First-principles data

At the MACE-MPA-0 (machine-learned potential) level, the neutral germanium self-interstitial in Ge₃N₄ [I-43d] (Ge-rich limit, 28-atom supercell) shows a defect formation energy of 6.89 eV.
At the SevenNet-0 (machine-learned potential) level, Ta₂Si [I4/mcm] shows an energy of formation of -0.59 eV per atom. As measured, it has a formation enthalpy of -127 kJ/mol (298 K).